O$_{2}$ on CO-precovered Rh(111) (9.9 CO/nm²), supercell area of 1.01 nm²; r²SCAN+rVV10//rev-vdW-DF2 (remark: the same calculation in rev-vdW-DF2 missed its lab check on clean surfaces; an adsorbed state may be short-lived; the slab's lower magnetic state isn't used); adsorption energy difference from the bare surface (positive if weaker) 0.62 eV
NH$_{3}$(ads) on PhEt/Ru(10$\bar{1}$5) (PhEt coverage 1.8 nm⁻²), 1.69 nm² cell, PhEt: ethylbenzene; RPBE//rev-vdW-DF2 (remark: the same calculation in rev-vdW-DF2 missed its lab check on clean surfaces; the clean surface's cell may differ in width); adsorption energy difference from the bare surface (positive if weaker) 0.36 eV
MoO$_{2}$(C5H7O2)2 on the Mo(110) surface precovered with 4.6 O per nm², 1.75 nm² cell, acac: acetylacetonate; r²SCAN+rVV10//rev-vdW-DF2 (remark: the same calculation in rev-vdW-DF2 missed its lab check on clean surfaces; an adsorbed state may be short-lived); adsorption energy difference from the bare surface (positive if weaker) 0.52 eV
HI on Ir(111) in the presence of preadsorbed EtCp (1.9 ligands/nm²), supercell area of 1.61 nm²; RPBE//rev-vdW-DF2 (remark: the same calculation in rev-vdW-DF2 missed its lab check on clean surfaces; an adsorbed state may be short-lived; the clean surface was searched harder than the layer; the clean surface's cell may differ in width; it binds differently on the clean surface); adsorption energy difference from the bare surface (positive if weaker) 0.00 eV